Calculated properties

monoclinic hafnium(IV) oxide (P21/c), (La_Hf–Zr_Hf) defect complex, charge -1, atom: O with 1 Zr at 1.97 Å, 1 Hf at 2.07 Å and 1 La at 2.26 Å, 2.0 Å from the defect | HSE06 ΔSCF on r²SCAN geometries (remark: such values missed their lab check) | O 1s core-level shift relative to the same site in the perfect crystal -0.61 eV | ΔEB(O 1s) relative to the perfect-crystal O site average -0.87 eV
the reaction HCOOH* → COOH* + H* on Rh(100) | r²SCAN+rVV10//rev-vdW-DF2 (remark: the same calculation in rev-vdW-DF2 missed its lab check) | activation energy from the adsorbed reactant 0.07 eV | transition-state energy referenced to the vapour-phase reactant -0.90 eV
one H substituting for O in amorphous In-Ga-Zn oxide (In:Ga:Zn = 3:2:1) | HSE06 (relaxed in HSE06) (remark: a learned potential made the glass; not checked against measurements; in r2SCAN it would probably ionise first at some sites) | standard deviation across sites of the minimum activation energy for a single hop of H from a metal to a hydroxyl, in the +1 charge state 0.31 eV
ZrO2 in the polar orthorhombic phase (space group Pca2_1, No. 29) with uncompensated V_O on 1.56% of O sites, (111) film, 0% biaxial strain, Zr32O63 supercell, uniform switching with polar and spacer layers exchanging roles | DFT-PBEsol (remark: the same calculation in r2SCAN+rVV10 missed its lab check; real films switch at far lower fields) | intrinsic coercive field from max. dE/dP along the path, forward switching 11.0 MV/cm | Ec,int from the path's maximum slope, backward direction 9.0 MV/cm